compound  space group  case  theory  remark  electron effective mass m* [m₀]
rubidium telluride (RbTe)  Pbam, no. 55  +2.4% uniaxial deformation along [100], cell otherwise fixed  DFT (LDA)  doubtful  0.72